DFT results

## 4H-carborundum, fluorine–titanium defect pair (F(C)–Ti(Si)), 4H polytype, charge 0, spin 1/2, on the hexagonal site of Si and the quasi-cubic site of C, about Cs symmetry, nucleus: Ti with 3 C at 1.99 to 2.08 Å and 1 F at 2.02 Å, part of the defect and with the most spin
r²SCAN on HSE06 geometries results
remark: not checked against measurements
quadrupole coupling constant eQV_zz/h for titanium-47: 23.2 MHz

## amorphous InGaZnO4 slab bearing 6.9 OH per square nanometer of surface, band of the bend of OH bonded to Ga and In (the 2nd highest in wavenumber of 4 such; one mode per cell) at the reacting site after the step O-H* + O-WF5* → (O)2WF4* + HF (earlier: WF6 binds at O-H and loses F as HF), 1.2 nm² cell
r²SCAN+rVV10 results
remark: not checked against measurements; one small patch, and a learned potential made the glass; the product may have lower forms
infrared intensity per cell for polarization perpendicular to the surface: 2.5 km/mol

## reaction Cu(hfac)(vtms)* → Cu(vtms)* + hfac* on Al-terminated θ-CuAl2(001) precovered with 1.6 hfac per nm², 1.83 nm² cell, hfac: hexafluoroacetylacetonate, vtms: vinyltrimethylsilane, SiC5H12
r²SCAN+rVV10//rev-vdW-DF2 results
remark: the same calculation in rev-vdW-DF2 missed its lab check on clean surfaces' barriers; the layer rearranges into a higher form than its reference, and a lower one may exist
transition-state energy relative to the gas-phase reactant: -1.79 eV

## tantalum mononitride (No. 187), Rh impurity, rich limits set by the pure elements or spontaneous vacancies, ignoring other compounds
PBEsol on r²SCAN geometries results
remark: the same calculation in r2SCAN missed its lab check
Q (V_Ta mechanism, equilibrium, Ta-rich, from the most stable site): 6.50 eV
Q (V_N mechanism, equilibrium, Ta-rich, from the most stable site): 8.49 eV
Q (V_Ta mechanism, equilibrium, N-rich, from the most stable site): 3.83 eV
Q (V_N mechanism, equilibrium, N-rich, from the most stable site): 16.49 eV

## α-cristobalite SiO2(101) surface with 4.9 single silanol groups per nm², band of the Si-O stretch of O bonded to Si and Sn (mixed with the Sn-O stretch of O bonded to Si and Sn; one mode per cell) at the reacting site after the step O-SiMe3* + Sn(NMe2)4 → O-Sn(NMe2)3* + SiMe3(NMe2) (earlier: SiMe3(NMe2) binds at O-H and loses NMe2 as HNMe2), 1.6 nm² cell
rev-vdW-DF2 results
remark: such values missed their lab check in r2SCAN+rVV10; the product may have lower forms
ν̃_harm: 1026 1/cm

## film of ZrO2 on SiO2-covered Si(001), Si dangling bond (backed by two Si and one O) (charge +1; 1.0 Å into the Si from the Si/SiO2 interface at the channel's lower face; nearest its centre are Si at 0.0 Å, O at 1.6 Å and Si at 2.3 Å) in a stack
PBEsol on HSE06 geometries results
remark: atoms' shifts narrowly missed their lab check; one small model of the interface
defect-induced initial-state Si 2p CLS of a single atom at 3.7 Å from the centre of the defect: 0.29 eV
defect-induced ΔEB(Si 2p) (initial state, averaged over 2 atoms 3.8 Å from the defect center): 0.29 eV
defect-induced initial-state Si 2p CLS of a single atom at 3.9 Å from the centre of the defect: 0.29 eV
initial-state ΔBE(Si 2p) due to the defect (single atom, lower ΔBE of 2 site types 4.0 Å from defect center): 0.26 eV
initial-state Si 2p core-electron binding energy shift (ΔCEBE) induced by the defect on one atom lying 4.0 Å from its centre, the higher in value of 2 classes at that radius: 0.34 eV
defect-induced initial-state O 1s CLS of a single atom at 4.1 Å from the centre of the defect: 0.24 eV

## wurtzite ZnO with Zr on 4.17% of the cation sites and compensating vacancies on 4.17% of the cation sites, stress-free, one quasi-random Zn44Zr2O48 cell, uniform polarization reversal through the layered hexagonal structure
LDA results
remark: the same calculation in r2SCAN+rVV10 missed its lab check; real films switch at far lower fields
Ec,int from the path's maximum slope, forward direction: 13.6 MV/cm
homogeneous-switching coercive field from the path's steepest slope, backward: 13.4 MV/cm

## non-crystalline Ga-Zn oxide of metal composition Ga:Zn = 1:2, O atom (of a hydroxyl; neighbours Ga at 1.88 Å (which has 4 O), Zn at 1.99 Å (4 O); H at 0.989 Å; 0.99 Å from the defect) at interstitial H (charge +1; as a hydroxyl; nearest metals Ga at 2.4 Å, Zn at 2.4 Å, Zn at 2.4 Å, Zn at 2.7 Å and Zn at 2.9 Å), 1 eV broadening, energy scale calibrated to ZnO's measured peak
r²SCAN with half a core hole results
remark: such values missed their lab check; a learned potential made the glass; includes a lasting rearrangement of the glass
E_onset (O K-edge, σ = 0.25 Mb): 533.99 eV
absorption-weighted mean photon energy ⟨E⟩ at the O K edge from 528 to 548 eV: 540.49 eV
position of the 1st of 3 absorption peaks at the O K edge: 535.8 eV
hν at the 2nd of 3 O K-edge absorption maxima: 539.1 eV
O K-edge XANES peak position (peak 3 of 3): 540.4 eV

## isolated Co adatom at the A step of stepped Au(111) (square microfacet)
PBEsol results
adatom energy at the step bottom relative to the terrace: -0.973 eV

## O vacancy near the amorphous SiO2/β-Ga2O3(-201) interface, 1.7 Å into the β-Ga2O3 from interface 2, at a site bonded to 3 Ga
HSE06 results
remark: one site in one model; a metastable level; a nearby site is lower; a lower state of another sort isn't counted; includes a wider rearrangement of the stack; not converged with the cell's size; this method missed its lab check
defect transition energy (+2/+1) measured upward from the top of the β-Ga2O3 valence band: 2.99 eV
transition level below conduction band of β-Ga2O3 (+2/+1): 1.20 eV
thermodynamic charge-state transition energy (+2/+1) measured from the valence band top of amorphous SiO2: 3.36 eV
(+2/+1) charge transition level below the CBM of amorphous SiO2: 4.11 eV

## adsorbed HCl on CoAl(110) (mixed Al/Co termination, Cl precoverage 7.7 nm⁻²), 0.91 nm² cell
RPBE//rev-vdW-DF2 results
remark: the same calculation in rev-vdW-DF2 missed its lab check on clean surfaces
surface binding energy of the adsorbate, Eb (negative if bound): 0.11 eV
change in adsorption energy relative to the clean surface (positive = weaker binding): 0.12 eV

## non-crystalline In-Zn oxide of metal composition In:Zn = 1:5, In atom (bonded to 4 O and 1 H; to 4 O without the defect; 1.87 Å from the defect) at an O vacancy holding one H (charge -1; as H on metal; the missing O was bonded to 2 In and 1 Zn; nearest metals In at 1.7 Å, Zn at 1.8 Å, In at 2.6 Å, Zn at 2.8 Å and In at 3.0 Å)
r2SCAN results
remark: not checked against measurements; a learned potential made the glass; it may ionize in a larger cell; metals trap two of the electrons, and in HSE06 such forms are almost never as stable as charge +1; without the cell's charged background, about 0.2 eV higher per unit of positive charge; with the core hole its sign may differ
initial-state indium 1s core-electron binding energy minus its mean value in the film without defects: -0.13 eV
initial-state ΔBE(In 1s) vs. the same atom without the defect: -0.46 eV

## clean monoclinic HfO2(001) slab, surface Hf atom (bonded to 4 O, and to O and F of the adsorbate; 0.8 Å below the adsorbate-free surface's top heavy atom) beside intact adsorbed hexafluoroacetylacetone (enol), coverage 0.95 per nm²
PBEsol ΔSCF on r²SCAN+rVV10 geometries results
remark: its lab check passed, but had no case like this; the surface is metastable, as it has a lower form; its calibration, in a metal, may not carry over; at best metastable, as a reacted form is lower; a bond of the surface opens; less sure for a transition metal in a compound
Hf 4f7/2 binding energy (referenced to the vacuum level of the adsorbate-free surface, calibrated to one measured line): 22.07 eV

## amorphous InGaZnO_x (In/Ga/Zn molar ratio 5/1/3), O atom (bonded to 3 In and 1 Zn; 3.13 Å from the defect) at interstitial H (charge -1; as a hydroxyl; nearest metals In at 2.5 Å, In at 2.5 Å, Zn at 2.5 Å, In at 2.6 Å and In at 2.7 Å)
r2SCAN results
remark: not checked against measurements; a learned potential made the glass; it may ionize in a larger cell; metals trap two of the electrons, and in HSE06 such forms are almost never as stable as charge +1; includes a lasting rearrangement of the glass; without the cell's charged background, about 0.2 eV higher per unit of positive charge; with the core hole its sign may differ
initial-state oxygen 1s core-electron binding energy minus its mean value in the film without defects: 0.16 eV
initial-state ΔBE(O 1s) vs. the same atom without the defect: 0.12 eV

## RuO2 (P42/mnm), cleavage on the (101) plane, rutile-type structure, cut between atomic planes 0.99 Å apart, with O outermost on both sides
r²SCAN+rVV10 on r²SCAN geometries results
remark: not checked against measurements; alternating moments, which are left out, would lower it
rigid W_sep (both faces together, unrelaxed): 4.40 J m-2
critical stress σc for rigid cleavage, estimated at the r²SCAN peak-stress opening: 40.2 GPa

## pristine (100) facet of TiN, one impact of a neutral 50 eV Ar atom, incident along the normal, aimed at a point 0.1 Å from the highest Ti atom, on a line that passes 0.10 Å from Ti 0.2 Å below the top and 0.10 Å from N 2.2 Å below the top, slab at 0 K
PBEsol on r²SCAN geometries results
remark: not checked against measurements; one trajectory, not a mean
post-impact energy of the relaxed slab and all species leaving it, kinetic energy excluded, with respect to the original slab and the isolated projectile: 12.02 eV

## amorphous InGaZnO_x (In/Ga/Zn molar ratio 10/1/1), O atom (bonded to 3 In; 3.03 Å from the defect) at an O vacancy holding one H (charge +1; as H on metal; the missing O was bonded to 4 In; nearest metals In at 2.0 Å, In at 2.5 Å, In at 2.6 Å, In at 3.4 Å and In at 4.2 Å)
LAK on r²SCAN geometries results
remark: such values missed their lab check; a learned potential made the glass
¹⁷O quadrupole coupling C_Q (eQV_zz/h): 3.21 MHz

## clean Si(001)-2×1, band of the symmetric Ge-H stretch of GeH2 bonded to two Ge (one mode per cell) at the reacting site after the step Ge2H6(g) → Ge2H5* + H* (at neighbouring atoms of two dimers in one row (bare Si and bare Ge)), 2.4 nm² cell
PBEsol results
remark: not checked against measurements; the product may have lower forms
infrared intensity per cell for polarization perpendicular to the surface: 25 km/mol

## O/Mo(110) (2×1), 0.5 ML in threefold hollow sites, band of the rock of NH2 bonded to two Mo (mixed with the twist of NH2 bonded to two Mo; the lower in wavenumber of 2 such; one mode per cell) at the reacting site after the step NH3 → NH2* + H* (NH3 dissociates at a bond to H), 1.1 nm² cell
PBEsol results
remark: not checked against measurements; the product may have lower forms
infrared intensity per cell for polarization perpendicular to the surface: 0.1 km/mol

## the reaction SiH3* → SiH2* + H* on Ru/Si-terminated CsCl-type RuSi(110) precovered with 14.4 Si per nm², 0.97 nm² cell
optB88-vdW//rev-vdW-DF2 results
remark: the same calculation in rev-vdW-DF2 missed its lab check on clean surfaces' barriers; the barrier may be too high, as the path starts above the reactants' lowest state
ΔEa,app (covered − clean), with gas-phase reference states: 1.01 eV

## Hf0.75Zr0.25O2 (Pca2₁) doped with Si at 3.12% of the cation sublattice, stress-free, one quasi-random Hf23Zr8SiO64 cell
LDA results
remark: not checked against measurements
lattice parameter a: 5.199 Å
b-axis lattice parameter: 4.972 Å
unit-cell edge c: 4.994 Å

## SiH2Cl2 adsorbed on Si-terminated IrSi(011) (axes b < a < c) precovered with 4.4 PF3 per nm², 1.57 nm² cell
rev-vdW-DF2 results
internal Cl-Si bond length of the adsorbate: 2.06 Å
internal Si-H bond length of the adsorbate: 1.48 Å

## Ru atom dissolved interstitially in amorphous SrTiO3, mean over cells' lowest sites
HSE06 on r²SCAN geometries results
remark: not checked against measurements; a learned potential made the glass
ε(+4/+3) − Ev: 1.42 eV
ε(+3/+2) − Ev: 2.35 eV
ε(+2/+1) − Ev: 2.86 eV
ε(+1/0) − Ev: 3.32 eV

## Tm-doped polar orthorhombic ZrO2 (Pca2₁) with Tm on 6.25% of cation sites and charge-compensating vacancies on 1.56% of O sites, stress-free, one quasi-random Zr30Tm2O63 cell, uniform polarization reversal through the tetragonal structure
r²SCAN+rVV10 results
average anion displacement during polarization switching, measured against the cations: 0.533 Å
effective charge per anion over the polarization reversal path: -1.97 e

## reaction Ni(CH2CHCH2)(Cp)* → Ni(CH2CHCH2)* + (Cp)* on Ni/Si-terminated NiSi(111) precovered with 7.8 Ni per nm², 1.16 nm² cell
harmonic transition-state theory on optB88-vdW//rev-vdW-DF2 results
remark: the same calculation in rev-vdW-DF2 missed its lab check on clean surfaces' barriers; only an estimate, as no saddle converged; may be too fast, as any rise to the separated fragments isn't counted
log10 of the reaction probability per incident gas molecule at 300 °C: 0.0

## substitutional N on the O site in amorphous In-Ga-O (In:Ga = 1:5)
DD-PBE0 results
remark: a learned potential made the glass; not checked against measurements, and a related check on crystals missed
standard deviation σ of the site-resolved reaction energies for filling oxygen vacancies of charge 0 from ½N2 to give defects of charge -1 with the Fermi level at the bottom of the conduction band: 0.60 eV

## hydroxylated wurtzite ZnO(0001), with 5.6 bridging OH per nm², surface O atom (bonded to H and Zn, and to Al of the adsorbate; 0.6 Å above the adsorbate-free surface's top heavy atom; one of 2 alike) beside intact adsorbed AlCl3, coverage 0.92 per nm²
r²SCAN+rVV10 results
remark: the slab has an unscreened polarization field; partly dissociated, with a bond stretched by over 18%; at best metastable, as a reacted form is lower; a bond of the surface opens
interatomic distance between bonded O and H atoms: 0.97 Å
interatomic distance between bonded O and Zn atoms: 2.03 Å
surface–adsorbate O–Al bond length: 1.80 Å

## 3C-gallium(III) phosphide, vacancy–hydrogen defect pair (V(P)–H(i)), charge +1, spin 1/2, about Cs symmetry, nucleus: P with 4 Ga at 2.34 to 2.36 Å, 2.34 Å from the atom with the most spin
HSE06 results
remark: this charge is never the stable one
N↑ − N↓ in the atom's Voronoi cell: 0.067 electrons
site-projected net spin of s character (PAW sphere): 0.005 electrons
l = 1 component of the spin population in the atom's PAW sphere: 0.028 electrons
d-projected spin magnetization within the atom's PAW sphere: 0.003 electrons

## rutile GeO2 (P42/mnm) containing 7.5×10²⁰ cm⁻³ substitutional Sb on Ge sites (2.08% site fraction), periodic array of neutral dopants, at the undoped r2SCAN lattice, no spin-orbit coupling
LAK on r²SCAN geometries results
remark: the same calculation in HSE06 missed its lab check
calculated shift in band-gap energy when the undoped host is given as many electrons, balanced by a uniform positive background charge: 0.003 eV
absorption-edge blueshift for the pristine host with as many added electrons and a uniform compensating background: 1.027 eV
electron effective mass from the plasma frequency (undoped host in jellium, same n): 0.415 m₀
unscreened Drude plasma energy with the dopants replaced by jellium at the same free-electron density: 1.57 eV

## MeOH adsorbed on zinc-blende ZnS(110), with one H2S for each top Zn, a third of them split into SH and H, coverage 0.82 per nm², intact
HSE06-D3//r²SCAN+rVV10 results
remark: not checked against measurements; the surface is metastable, as it has a lower form
adsorption energy, negative when adsorption is favourable: -0.59 eV

## wurtzite gallium(III) nitride (No. 186), indium–vacancy defect pair (In(Ga)–V(Ga)), charge -2, spin 1/2, about Cs symmetry, nucleus: Ga with 4 N at 1.90 to 1.97 Å, 1.9 Å from the atom with the most spin, mean of 2 alike
r²SCAN on HSE06 geometries results
remark: the isotropic part lacks core polarization; in a test radical the isotropic part was over 25% off the all-electron value
gallium-69 contact hyperfine constant: -91.5 MHz
anisotropic part (A∥ − a_iso)/2 of the ⁶⁹Ga hyperfine interaction: 0.82 MHz

## cobalt disilicide (No. 225), one F atom captured by the Si monovacancy, F next to 1 Si and 2 Co
r2SCAN results
remark: not checked against measurements
Eb of interstitial F to the vacancy (no ZPE, Eb > 0 for attraction): 1.14 eV
ZPE-corrected binding energy of interstitial fluorine to the vacancy (positive for attraction): 1.13 eV